Compound  Space group  Case  Theory  Remark  Result  measured
CaLu2FeO6  R-3  -  DFT (PBEsol)  -  mass density 7.531 g/cm³; average distance from each atom to its closest neighbor 1.985 Å; lattice constant a 5.613 Å; unit-cell edge length c 13.14 Å; Lu-site bond length averaged over the 6 nearest neighbours 2.225 Å  -
BAlPSb  P3m1  -  DFT (PBEsol)  -  mass density 4.485 g/cm³; average distance from each atom to its closest neighbor 2.168 Å; lattice constant a 3.157 Å; unit-cell edge length c 8.173 Å; B-site bond length averaged over the 4 nearest neighbours 2.028 Å  -
HAlS2  Pnma  -  DFT (PBEsol)  doubtful  mass density 2.379 g/cm³; average distance from each atom to its closest neighbor 1.819 Å; lattice constant a 13.20 Å; length of lattice vector b 3.439 Å; unit-cell edge length c 5.664 Å; average distance from the S site to its first coordination shell 1.789 Å  -
KNCO  R3m  -  DFT (PBEsol)  -  mass density 1.707 g/cm³; average distance from each atom to its closest neighbor 1.599 Å; lattice constant a 4.142 Å; unit-cell edge length c 15.93 Å; K-site bond length averaged over the 6 nearest neighbours 2.793 Å  -
LiNiSn2  P-3m1  -  DFT (PBE)  -  mass density 6.218 g/cm³; average distance from each atom to its closest neighbor 2.644 Å; lattice constant a 4.142 Å; unit-cell edge length c 5.446 Å; Ni-site bond length averaged over the 8 nearest neighbours 2.644 Å  -
In3GaAs4  R3m  -  DFT (PBEsol)  -  mass density 5.525 g/cm³; average distance from each atom to its closest neighbor 2.564 Å; lattice constant a 4.230 Å; unit-cell edge length c 41.54 Å; As-site bond length averaged over the 4 nearest neighbours 2.593 Å  -
ZnCdGa4O8  F-43m  biaxially strained by -4.5% in the (001) plane  DFT (PBEsol)  -  mass density 6.532 g/cm³; average distance from each atom to its closest neighbor 1.968 Å; smallest first-neighbour distance of zinc 1.995 Å; longest Zn bond length in the first coordination shell 1.995 Å; strain perpendicular to the (001) plane 6.035 %  -
HfTa3N4  R-3m  -  DFT (PBEsol)  -  mass density 15.11 g/cm³; average distance from each atom to its closest neighbor 2.195 Å; lattice constant a 3.114 Å; unit-cell edge length c 30.53 Å; Ta-site bond length averaged over the 6 nearest neighbours 2.195 Å  -
Ge2BiSbTe5  P1  P1 ordering, 44% unlike pairs  DFT (PBEsol)  -  mass density 6.682 g/cm³; average distance from each atom to its closest neighbor 2.852 Å; lattice constant a 7.364 Å; length of lattice vector b 7.403 Å; unit-cell edge length c 11.32 Å  -
HfZr2Fe  P4/mmm  -  DFT (LDA)  -  mass density 9.671 g/cm³; average distance from each atom to its closest neighbor 2.787 Å; lattice constant a 3.144 Å; unit-cell edge length c 7.238 Å; Zr-site bond length averaged over the 13 nearest neighbours 2.972 Å  -
Ru4Ge3Pb  R3  -  DFT (PBEsol)  -  mass density 11.30 g/cm³; average distance from each atom to its closest neighbor 2.500 Å; lattice constant a 6.910 Å; unit-cell edge length c 8.838 Å; Pb-site bond length averaged over the 4 nearest neighbours 2.637 Å  -
MgGeO2  P4mm  -  rev-vdW-DF2  -  mass density 3.445 g/cm³; average distance from each atom to its closest neighbor 2.001 Å; lattice constant a 3.774 Å; unit-cell edge length c 4.363 Å; Ge-site bond length averaged over the 4 nearest neighbours 2.099 Å  -
Li2Cr3NbO8  R-3m  -  DFT (PBE)  not the ground state  mass density 4.319 g/cm³; average distance from each atom to its closest neighbor 1.998 Å; lattice constant a 5.972 Å; unit-cell edge length c 14.59 Å; Cr-site bond length averaged over the 6 nearest neighbours 2.014 Å  -
Ta3V7Si6  P-62m  -  DFT (PBEsol)  -  mass density 8.060 g/cm³; average distance from each atom to its closest neighbor 2.483 Å; lattice constant a 7.232 Å; unit-cell edge length c 4.858 Å; Si-site bond length averaged over the 11 nearest neighbours 2.611 Å  -
InTe3  R3m  -  DFT (PBEsol)  -  mass density 6.982 g/cm³; average distance from each atom to its closest neighbor 3.044 Å; lattice constant a 4.126 Å; unit-cell edge length c 24.08 Å; In-site bond length averaged over the 6 nearest neighbours 3.009 Å  -
MgAgAs-type ScAuSn  -  -1.5% [001] uniaxial strain  DFT (PBE)  -  mass density 8.714 g/cm³; average distance from each atom to its closest neighbor 2.816 Å; smallest first-neighbour distance of tin 2.816 Å; longest Sn bond length in the first coordination shell 2.816 Å; mean transverse normal strain 0.521 %  -
zinc-blende cadmium telluride  -  biaxially strained by +2.4% in the (001) plane  DFT (PBE)  -  mass density 5.413 g/cm³; average distance from each atom to its closest neighbor 2.883 Å; smallest first-neighbour distance of cadmium 2.883 Å; longest Cd bond length in the first coordination shell 2.883 Å; strain perpendicular to the (001) plane -3.168 %  unstrained CdTe (cubic, F-43m): density 5.86 g/cm³
KSr2AsI2  P-6m2  -  DFT (PBEsol)  -  mass density 4.061 g/cm³; average distance from each atom to its closest neighbor 3.281 Å; lattice constant a 4.494 Å; unit-cell edge length c 12.70 Å; K-site bond length averaged over the 6 nearest neighbours 3.462 Å  -
Sn2ZnSe3  I4/mmm  -  DFT (PBE)  -  mass density 5.771 g/cm³; average distance from each atom to its closest neighbor 2.647 Å; lattice constant a 4.229 Å; unit-cell edge length c 17.37 Å; Sn-site bond length averaged over the 6 nearest neighbours 3.025 Å  -
ZrNbN2  R-3m  -  DFT (r2SCAN)  -  mass density 7.750 g/cm³; average distance from each atom to its closest neighbor 2.245 Å; lattice constant a 3.187 Å; unit-cell edge length c 15.51 Å; Nb-site bond length averaged over the 6 nearest neighbours 2.242 Å  -
Hf3VCN3  Amm2  AFM, alternating (100) planes  DFT (PBE)  -  mass density 11.84 g/cm³; average distance from each atom to its closest neighbor 2.203 Å  -
GeSSe  P3m1  -  PBE+D3(BJ)  -  mass density 4.892 g/cm³; average distance from each atom to its closest neighbor 2.480 Å; lattice constant a 3.507 Å; unit-cell edge length c 5.854 Å; Ge-site bond length averaged over the 6 nearest neighbours 2.495 Å  GeSSe (β): density 3.6 g/cm³ (after shock compression)
RbAgO  P4/nmm  -  DFT (PBEsol)  -  mass density 4.654 g/cm³; average distance from each atom to its closest neighbor 2.211 Å; lattice constant a 4.647 Å; unit-cell edge length c 6.919 Å; average distance from the Ag site to its first coordination shell 1.974 Å  -
CoPtAgAl  P4mm  -  DFT (PBE)  -  mass density 11.18 g/cm³; average distance from each atom to its closest neighbor 2.576 Å  -